Simulation summary

Calculations on antifluorite magnesium stannide (Fm3̄m, #225) with LDA yield an electronic density of states near the Fermi level (within about 0.2 eV) of 0.072 states/eV per atom.

With PET-OMAD-S (machine-learned potential), we obtain for CdHg₃S₂Se₂ (P3m1, #156) a lowest q = 0 optical phonon frequency ν_opt (minus sign if imaginary) of 19.48 cm^-1.

Calculations on C₃N₃Nb₅Ti (Cm, #8) (ε_biax = -1.6% in the (010) plane) with PET-MAD-S 1.6 (machine-learned potential) yield a cell volume per atom of 10.8 Å³/atom.

Calculations on HfMoN2 (P-6m2) (at 15 GPa) with rSCAN yield an electronic density of states near the Fermi level (within about 0.2 eV) of 0.242 states/eV per atom and a Fermi-surface average of v_F of 2.554 10⁵ m/s.